DFT results

When Cs₂NbAt₂Br₄ (I4/mmm) is calculated with r²SCAN+rVV10, the Cs 5p electron count per atom (filled states) is 6.0, the band center ε_5p − E_VBM of occupied Cs states is -8.56 eV, the Nb 4d electron count per atom (filled states) is 3.7, the At 6p electron count per atom (filled states) is 5.3, the band center ε_6p − E_VBM of occupied At states is -2.14 eV and the Br 4p electron count per atom (filled states) is 5.4. When electrons in HfTi2N4 (Cmcm) is calculated with r²SCAN + SOC (remark: The undoped crystal's own electrons and holes change the coefficient by 10 μV/K or more up to 10²⁰ per cm³ at 300 K, up to 10²⁰ at 600 K and up to 10²¹ at 900 K, and the second set's often at heavier doping and lower temperature too. Those values, of which some even have their sign reversed, hang on the overlap, and on giving electrons and holes the same relaxation time. r2SCAN can close a real gap. HSE06 gives these bands no gap), the Seebeck coefficient S at T = 900 K and doping concentration 1e+18 cm⁻³ is 3 μV K⁻¹. We ran r²SCAN on Ba₃Mn₂ScO₉ (P6₃/mmc) and found that its spin-wave stiffness is 122 meV Å² and its exchange stiffness is 1.2 pJ/m. We ran r²SCAN + SOC on Ca₂FeZnN (P4/mmm) and found that its Fe orbital moment for magnetization along the c axis is 0.069 μB and its Fe orbital magnetic moment (spin quantization axis along a) is 0.027 μB. We ran r²SCAN on BaMg₂AuGe (I4mm) and found that its V_zz(Au) is -18.9 ×10²¹ V/m², its gold electric field gradient (EFG) asymmetry parameter is 0.00, its Au quadrupolar coupling constant C_Q (absolute value) is 250 MHz and its highest ν_NQR(Au) is 125 MHz. When N_S in stannite Cu₂HgGeS₄ is calculated with DD-RSH-CAM, the trap level E_t − E_v (0/-) is 0.93 eV and the trap depth E_c − E_t (0/-) is 0.51 eV. When HfPt₉Zn₂ (P4/mmm) is calculated with r²SCAN, the V_zz(Hf) is -2.21 ×10²¹ V/m², the Hf quadrupolar coupling constant C_Q (absolute value) is 180 MHz and the highest ν_NQR(Hf) is 38.5 MHz. We ran r²SCAN on CaCu₂O₄ (Pmna) and found that its polaron mass for holes is 5.6 m_0.